DFT results

InSb2Se3 in P-3m1 by r²SCAN+rVV10 -> visible light transmission (VLT) at 10 nm film thickness 28 %, plasmonic figure of merit −ε′/ε″ at 1550 nm 0.00, reflectance (1550 nm) 41 %, difference in %R between polarizations (λ = 1550 nm) 1 points
Cu2SnTe3 in Imm2 by r²SCAN+rVV10 -> visible light transmission (VLT) at 10 nm film thickness 43 %, plasmonic figure of merit −ε′/ε″ at 1064 nm 0.00, reflectance (1064 nm) 44 %, difference in %R between polarizations (λ = 1064 nm) 5 points
Ca8Fe3N8 in C2/m by r2SCAN meta-GGA -> visible light transmission (VLT) at 10 nm film thickness 69 %, plasmonic figure of merit −ε′/ε″ at 633 nm 0.00, reflectance (633 nm) 20 %, difference in %R between polarizations (λ = 633 nm) 6 points, mean interband contribution to Im ε between 800 and 2500 nm 4.5, volume-normalized absorption cross-section of a small spherical particle in water, averaged over λ = 700–1350 nm 5.1 μm² per μm³
BiSb2Se3 in P-3m1 by r²SCAN+rVV10 -> visible light transmission (VLT) at 10 nm film thickness 12 %, plasmonic figure of merit −ε′/ε″ at 1550 nm 0.00, reflectance (1550 nm) 47 %, difference in %R between polarizations (λ = 1550 nm) 1 points